Calculated properties

[r²SCAN+rVV10] C14H16N2O2 (P2_1): nearest neighbours (C–H) = 1.08 Å, nearest neighbours (C–O) = 1.21 Å, nearest neighbours (C–N) = 1.30 Å, nearest neighbours (C–C) = 1.39 Å